First-principles data

When Cd2Hg5Te7 [I-4m2] is calculated with HSE06, the calculated largest energy gap near the Fermi level is 0.268 eV and the calculated occupied-unoccupied gap is 0.268 eV.

When a Te-for-Se substitution (Te_Se) in BeZn₃Se₄ [P4̄3m] (1 in 16) is calculated with MS-PBEl, the calculated largest energy gap near the Fermi level is 2.179 eV and the calculated occupied-unoccupied gap is 2.179 eV.

We ran M05 on neutral antisite P on the As sublattice (P_As) (site 2 of 2) in Ga₆NP₃As₂ [Pm] (24-atom cell) (remark: doubtful) and found that its calculated largest energy gap near the Fermi level is 0.941 eV and its calculated occupied-unoccupied gap is 0.941 eV.

When a Ge-for-Si substitution (Ge_Si) in SrSiO₃ [Pna2₁] (1 in 8) is calculated with HSE06, the calculated largest energy gap near the Fermi level is 5.912 eV and the calculated occupied-unoccupied gap is 5.912 eV.

We ran HSE06 on an As-for-P substitution (As_P) (site 3 of 3) in In₇NP₆ [Cm] (1 in 12) and found that its calculated largest energy gap near the Fermi level is 0.416 eV and its calculated occupied-unoccupied gap is 0.416 eV.

When Mg₂CdHgTe₄ [Amm2] is calculated with HSE06, the calculated largest energy gap near the Fermi level is 1.601 eV and the calculated occupied-unoccupied gap is 1.601 eV.

We ran PBEsol on an In-for-Si substitution (In_Si) (6-fold site) in Sn₂GeSi₃N₈ [C2/m] (1 in 6) and found that its calculated largest energy gap near the Fermi level is 0.901 eV and its calculated occupied-unoccupied gap is 0.000 eV.

When a Zn-for-Si substitution (Zn_Si) in Cu₂HgSiSe₄ [Pmn2₁] (1 in 4) is calculated with r2SCAN+rVV10, the calculated largest energy gap near the Fermi level is 0.388 eV and the calculated occupied-unoccupied gap is 0.000 eV.

When a Bi-for-Zn substitution (Bi_Zn) (6-fold site) in tetragonal Zn₂TiO₄ (1 in 8) is calculated with HSE06 (remark: doubtful: the cell isn't fully relaxed), the calculated largest energy gap near the Fermi level is 1.456 eV, the calculated occupied-unoccupied gap is 1.456 eV, the total magnetization of the cell is 1 μB and the max. atomic spin moment ms is 0.736 μB. In experiments on undoped Zn2TiO4 (cubic inverse spinel, Fd-3m), the optical gap is 3.44 eV (direct Tauc plot, phase assigned within multiphase powder, diffuse reflectance Tauc plot).

We ran LDA on a Zn-for-In substitution (Zn_In) in InAl₃P₄ [Pc] (1 in 4) and found that its calculated largest energy gap near the Fermi level is 1.586 eV and its calculated occupied-unoccupied gap is 0.000 eV.

We ran PBEsol on Cd2Zn3Se5 [Cm] and found that its calculated largest energy gap near the Fermi level is 0.764 eV and its calculated occupied-unoccupied gap is 0.764 eV.

When a Hf-for-Lu substitution (Hf_Lu) in M'-LuTaO₄ [P2/c] (1 in 4) is calculated with WC, the calculated largest energy gap near the Fermi level is 3.676 eV and the calculated occupied-unoccupied gap is 0.000 eV.

When a Se-for-Bi substitution (Se_Bi) in Ba₄PBiO [I4mm] (1 in 5) is calculated with HSE06, the calculated largest energy gap near the Fermi level is 1.182 eV and the calculated occupied-unoccupied gap is 0.000 eV.

We ran r2SCAN+SOC on a Ge-for-Mg substitution (Ge_Mg) in MgC₂ [P4₂/mnm] (1 in 16) (remark: doubtful) and found that its calculated largest energy gap near the Fermi level is 1.532 eV.

We ran r²SCAN on Cl substituting for O (site 4 of 5) in Na2H4NiSe2O10 [P-1] (1 in 20) and found that its calculated largest energy gap near the Fermi level is 1.516 eV and its calculated occupied-unoccupied gap is 0.948 eV.

We ran LDA on an Au-for-Zn substitution (Au_Zn) in CsYZnTe₃ [Cmcm] (1 in 6) and found that its calculated largest energy gap near the Fermi level is 1.191 eV and its calculated occupied-unoccupied gap is 0.000 eV.